DFT results

samarium cobalt germanide (SmCoGe2) (Cmcm), (061)-oriented surface; DFT-r2SCAN; surface formation energy: 1.0 J/m2